Simulation summary

We ran RPBE on r²SCAN geometries on the recoil ejection of F from the surface of Si(100)(2×1) with OH–Si–Si–H dimers all oriented the same way in the row, after F replaces 2.5 OH/nm² (F recoil perpendicular to and away from the surface, site 0.60 Å below the outermost atom, 1 F–Si surface bond, cell area 1.18 nm², 0 K) (remark: the same calculation in r2SCAN missed its lab check on differences between elements' cohesive energies) and found that its unrelaxed binding energy of F (cost of removal as a neutral atom, all atoms fixed) is 5.57 eV.

When Cd-site Fe (Fe$_\text{Cd}$) in cadmoselite (cadmium(II) selenide) is calculated with DD-RSH-CAM (remark: spin-orbit coupling matters here, and is left out; less sure for a partly filled d or f shell; this method missed its lab check), the E(+/0) - E$_{VBM}$ is 0.56 eV and the E$_{CBM}$ - E(+/0) is 1.54 eV. When CdSe (P63mc) is measured, the defect level above the valence band is 0.64 eV (for Fe, donor (0/+), substitutional on cation site) and the defect level above the valence band is 0.64 eV (for Fe, single donor (0/+)).

When aqueous [Ni(C2H4N4)(H2O)5]²⁺ (octahedral, triplet, ligand bound by 1 ring N, protonated at ring N; ligand, in any protonation state: 3-amino-1,2,4-triazole) is calculated with ωB97M-V/SMD//B3LYP-D4 with no outer waters, the HOMO energy level (E$_{HOMO}$) is -9.103 eV, the lowest unoccupied MO energy (orbital may be spatially diffuse) is 0.383 eV, the solvation free energy (continuum model) is -893.0 kJ mol⁻¹ and the μ (center-of-mass origin) is 14.87 D.

We ran PBEsol on HSE06 geometries on Al on Si's site next to interstitial H in α-quartz SiO2 (P3221) (charge +1, spin 1/2, about C1 symmetry, nucleus: Si with 4 O at 1.59 to 1.67 Å, 1.67 Å from the atom with the most spin) (remark: HSE06, which gave the structure, may spread the hole too far; the isotropic part lacks core polarization) and found that its ²⁹Si Fermi contact term is 17.4 MHz and its axial component b of the ²⁹Si hyperfine tensor (A∥ = a + 2b) is -0.29 MHz.

We ran PBEsol on rescaled r²SCAN geometries on an interstitial carbon atom paired with a substitutional phosphorus atom on the copper site in copper (#225) (separated by 3.37 Å, 3 host atoms adjacent to both, 6 Cu around C, 108-site supercell) (remark: not checked against measurements) and found that its binding energy E$_{b}$ (positive values indicate an attractive interaction) is -0.094 eV.

When Mo solute atom at the [001] symmetric tilt Σ5 (310) grain boundary in face-centred cubic Rh (0.91 nm² per solute atom) is calculated with PBEsol (remark: the same calculation in r2SCAN missed its lab check), the E$_{seg}$ at the most favorable segregation site, relative to a substitutional site in bulk Rh (negative if bound) is -0.20 eV.

We ran r2SCAN on oxygen vacancy (V_O) in amorphous indium gallium oxide with In:Ga = 1:2 (mean across O sites with 3 Ga in the first coordination shell) (remark: a learned potential made the glass; not checked against measurements) and found that its energy relative to the average O site, charge +2 is 0.07 eV.

We ran ωB97M-V without VV10//ωB97X-D3(BJ) on gaseous SnCl2(OtBu) (name: (tert-butoxo)dichlorotin) (remark: not checked against measurements) and found that its static isotropic electronic polarizability α$_{iso}$ is 18.7 Å^3.

We ran LAK on LuPt2Si (Pnma) (r2SCAN structure, axes c < b < a) and found that its ballistic-limit conductance per cross-sectional area, current crossing the (001) plane is 0.397 ×10¹⁵ S/m², its ballistic-limit conductance per cross-sectional area, current crossing the (100) plane is 0.249 ×10¹⁵ S/m², its ballistic-limit conductance per cross-sectional area, current crossing the (010) plane is 0.392 ×10¹⁵ S/m², its ballistic-limit conductance per cross-sectional area, current crossing the (110) plane is 0.316 ×10¹⁵ S/m², its ballistic-limit conductance per cross-sectional area, current crossing the (101) plane is 0.347 ×10¹⁵ S/m² and its ballistic-limit conductance per cross-sectional area, current crossing the (011) plane is 0.364 ×10¹⁵ S/m².

When an isolated pair of neutral H and Ge atoms (lowest electronic state found, relative to the separate atoms) is calculated with scalar-relativistic Hartree-Fock (remark: not checked against measurements), the V(r = 1.2 Å) is -0.024 eV and the V(r = 1.3 Å) is -1.075 eV.

When gaseous CFBr2I (name: dibromofluoroiodomethane) is calculated with r²SCAN-D4//ωB97X-D3(BJ) (remark: this method's mean absolute error is over its lab check's limit), the vertical ionisation energy (VIE) is 9.41 eV.

When the 180° domain wall on (11-20) in wurtzite Ga0.625Sc0.375N (the armchair inversion boundary, one random arrangement of 240 sites) is calculated with r²SCAN on r²SCAN+rVV10 geometries (remark: not checked against measurements), the domain wall energy density is 233 mJ/m² and the mean areal energy barrier for flat-wall motion over one step is 155 mJ/m².

We ran harmonic transition-state theory on r²SCAN+rVV10//rev-vdW-DF2 on the elementary step CH$_{2}$N* → HCN* + H* at the Al/Ir-terminated (110) surface of IrAl (remark: the same calculation in rev-vdW-DF2 missed its lab check on barriers) and found that its decadic logarithm of the forward rate coefficient in s⁻¹ at 200 °C is 1.7, its decadic logarithm of the forward rate coefficient in s⁻¹ at 300 °C is 3.8, its decadic logarithm of the forward rate coefficient in s⁻¹ at 400 °C is 5.2 and its log10 of the reverse rate constant in s⁻¹ at 300 °C, per site at unit coverages is 2.9.

When Al_In + H near the interface of amorphous HfO$_{2}$ on amorphous In$_{3}$GaZn$_{2}$O$_{8}$ (3.3 Å into the a-In$_{3}$GaZn$_{2}$O$_{8}$ from interface 1) is calculated with HISS (remark: one site in one model; includes a wider rearrangement of the stack; its depth differs with its charge; not checked against measurements), the binding energy of H relative to a free H atom (positive if bound), Fermi level at the VBM of amorphous In$_{3}$GaZn$_{2}$O$_{8}$ is 5.07 eV.

We ran rev-vdW-DF2 on the reaction HF* → F* + H* on Si/Ti-terminated C54-TiSi2(131) (axes a < b < c) (remark: this method missed its lab check) and found that its activation energy (E$_{a}$) relative to the adsorbed reactant state is 0.00 eV and its transition-state energy referenced to the vapor-phase reactant is -0.80 eV.

We ran HSE06 on interstitial H near the interface of SiO$_{2}$ on the polar faces of 4H-SiC (4.1 Å into the amorphous SiO2 from interface 2, the C face, (000-1), of 4H-SiC against SiO2, bonded to 1 O at charge +1, bonded to 1 Si at charge -1) (remark: one site in one model; one charge is only metastable; this method missed its lab check; includes rebonding) and found that its 1D configuration coordinate offset ΔQ, charge states +1/0 is 4.5 amu^½ Å.

We ran HSE06 on r²SCAN+rVV10 geometries on P42/nmc tetragonal ZrO$_{2}$, Ca on 3.12% of cation sites, compensating O vacancies on 1.56% of O sites (epitaxially strained to the (111) plane of the polar phase at -2% biaxial strain, in its own lowest-energy orientation, single Zr$_{31}$CaO$_{63}$ SQS) (remark: not checked against measurements) and found that its offset of the highest occupied level from that of the polar Pca2_1 film, aligned at the anions is -0.10 eV and its E$_{CBM}$ − E$_{CBM}$(polar Pca21 film), aligned at the anions is 0.44 eV.

We ran LDA on (Mg, Ti)-codoped w-AlN with Mg on 8.33% and Ti on 8.33% of cation sites ((0001)-oriented film at +1% biaxial strain, single Al$_{40}$Mg$_{4}$Ti$_{4}$N$_{48}$ special quasirandom structure, monodomain) (remark: the same calculation in r2SCAN+rVV10 missed its lab check) and found that its piezoelectric strain coefficient d$_{33}$,f of a clamped thin film, normal to the film plane is 8.68 pm/V.

When the reaction Mg-O + H2O → Mg-OH + H-O of one molecule with one Mg-O bond in MgAl$_{2}$O$_{4}$ with an amorphous structure (at one 2.2 Å bond picked as typical, with the attacked Mg bonded to 5 O, and the leaving O to 2 Al and 2 Mg at angles of 90°, 95° and 106° to the bond, with the molecule beside it, before it reacts) is calculated with r²SCAN+rVV10 (remark: a learned potential made the glass; other bonds change too), the Bader charge on Mg at the site of attack is 1.68 e, the net Bader charge on the departing O is -1.65 e, the Bader effective charge of the O atom originating from the molecule is -1.44 e and the Bader charge on the transferred H atom is 0.63 e.

When the gas-phase dissociative ionization e⁻ + InMe(OEt) → In(OEt)⁺ + CH3 + 2 e⁻ is calculated with r²SCAN-D4//ωB97X-D3(BJ) (remark: not checked against measurements), the 0 K thermochemical threshold energy is 8.77 eV.

When the aqueous cleavage of the Si-O bond of Si(OH)2-O in the ring Si(OH)2O(SiH2O)3 (a cluster model of SiO2) by acid hydrolysis with H3O⁺ (3 further explicit waters, etchant at 1 mol/L, associative path) is calculated with ωB97M-V/C-PCM//B3LYP-D4 (remark: this method missed its lab check; in ωB97M-V/SMD it lies below a neighboring minimum, so is no barrier from that side; probably too high, as the hydronium must stay beside the bond), the ΔG$_{TS1}$ relative to the sum of the isolated reactants (Si–O bond making, T = 25 °C) is 89.2 kJ mol⁻¹ and the Gibbs free energy of the second transition state (H transfer) relative to the separated reactants at 25 °C is 87.6 kJ mol⁻¹.

We ran PBE0-D3(BJ) on the gas-phase reaction P(NMe2)3 → P(NMe2)2 + NMe2 (remark: not checked against measurements) and found that its bond dissociation energy at 298 K (as an enthalpy) is 274.0 kJ mol⁻¹ and its reaction entropy ΔS$_{r}$ (298 K, 1 bar) is 212 J/(mol K).

We ran ωB97M-V/C-PCM//B3LYP-D4 on the aqueous oxidation of the Si-H bond of Si(OSiH3)(SiH3)2-H (a cluster model of silicon's native oxide) by HO2⁻ (3 further explicit waters, etchant at 1 mol/L, multistep oxidation) (remark: this method missed its lab check; probably too high, as this functional overestimates saddles with a long O-O bond) and found that its Δ‡G at 25 °C (greatest increase from the reactants or any preceding local minimum) is 59.4 kJ mol⁻¹ and its base-10 logarithm of the per-bond Eyring rate in s⁻¹ at 25 °C and an etchant concentration of 1 mol L⁻¹ is 2.4.

We ran r2SCAN on Cl in an interstitial position (Cl$_\text{i}$) in molybdenum (#229) (most favorable position, Cl 4-fold coordinated by Mo, with respect to Cl in gaseous Cl$_{2}$) (remark: not checked against measurements) and found that its solution energy without ZPE correction is 6.17 eV and its solution energy E$_{sol}$ including zero-point energy is 6.23 eV.